Simulation summary

With r2SCAN, we obtain for the H–vacancy complex (H_i–v_O) in bixbyite indium oxide (space group Ia-3, no. 206) (total spin moment of 1 μB in the +2 charge state and 0 μB in the +1 charge state, with a metastable structure in the +1 charge state) (remark: one charge is never the lowest (negative U); the pair isn't bound at some charges; this method missed its lab check) a (2+/+) double donor level above the valence band of 1.62 eV and a (2+/+) double donor level below the conduction band of 0.05 eV.
Calculations on C49 zirconium disilicide (r²SCAN geometry, c < a < b setting) with HSE06 yield a Sharvin conductance per unit area through the (001) plane of 0.372 ×10¹⁵ S/m², a Sharvin conductance per unit area through the (100) plane of 0.330 ×10¹⁵ S/m², a Sharvin conductance per unit area through the (010) plane of 0.205 ×10¹⁵ S/m², a Sharvin conductance per unit area through the (110) plane of 0.326 ×10¹⁵ S/m², a Sharvin conductance per unit area through the (101) plane of 0.344 ×10¹⁵ S/m² and a Sharvin conductance per unit area through the (011) plane of 0.367 ×10¹⁵ S/m².
With r2SCAN, we obtain for the Ge–Cl complex (Ge_Al–Cl_O) in alpha-alumina (space group R-3c, no. 167) (charge 0, atom: Al with 5 O at 1.79 to 2.01 Å and 1 Cl at 2.13 Å, 2.1 Å from the defect) an Al Bader charge q (ground state) of 2.50 e and a defect-induced change in the Bader charge on aluminum of -0.02 e.
With PBEsol, we obtain for perovskite SrTiO3 with 2 Er for Ti and 1 O vacancy in 4 formula units (lowest arrangement found, stress-free, space group Pm, pseudocubic axes a ≤ b ≤ c, single domain at 0 K and fixed strain) (remark: the same calculation in r2SCAN+rVV10 missed its lab check; omits the quantum motion that keeps real SrTiO3 non-polar) a smallest eigenvalue of the static dielectric tensor of 17.5, a middle eigenvalue of the static dielectric tensor of 20.5 and a largest principal static dielectric constant of 28.5.
Calculations on the reaction RuCp2 → C10H9Ru* + H* (by C-H scission, with the H going to the surface's N; RuCp2 = bis(cyclopentadienyl)ruthenium) at a full inhibitor layer of butanal (bound by butanal → C4H7O* + ½ H2; 5.6 per nm²) on pristine (100) surface of TiN (1.78 nm² of surface per supercell) with r²SCAN+rVV10 (remark: not checked against measurements; a spectator ligand has slipped on or left its metal; the inhibitors move aside, over an unknown barrier) yield an energy of the adsorbed products relative to the separated reactants of 2.99 eV.
Calculations on acetic acid adsorbed on α-cristobalite SiO2(101) with 4.9 single silanols per nm² (undissociated, 0.61 molecules/nm²) with r²SCAN+rVV10 yield an adsorbate charge state from Bader charge analysis (net charge, electron gain negative) of 0.02 e and a vacuum level shift upon adsorption of -0.30 eV.
With transition-state theory with Eckart tunneling on PBE0-D3(BJ)//ωB97X-D3(BJ), we obtain for the gas-phase reaction HF + SiH(OSiH3)3 → H2 + SiF(OSiH3)3 (second reactant: a molecular model of a hydride; surface modeled: silica) (remark: not checked against measurements) a log10 k at 100 °C (high-pressure limit, k in cm³ molecule⁻¹ s⁻¹) of -28.6, a log10 k at 200 °C (high-pressure limit, k in cm³ molecule⁻¹ s⁻¹) of -25.3, a log10 k at 300 °C (high-pressure limit, k in cm³ molecule⁻¹ s⁻¹) of -23.1 and a log10 k at 400 °C (high-pressure limit, k in cm³ molecule⁻¹ s⁻¹) of -21.5.
Calculations on one triplet O2 molecule in hydrogenated amorphous carbon (a-C:H) with 36% H (modelled as C96H54) (at one cell's lowest site, centred 2.88 Å from the nearest atom of the undisturbed glass, closest contact O to H 2.67 Å) with r²SCAN+rVV10 (remark: not checked against measurements; the glass is a bond-switching model; the search can miss sites where the gas takes an electron or reacts; another electronic state may be lower) yield an E(host + dissolved gas) − E(host) − E(free gas) of -0.36 eV and a vibrational zero-point contribution to the solution energy E_sol of 0.00 eV.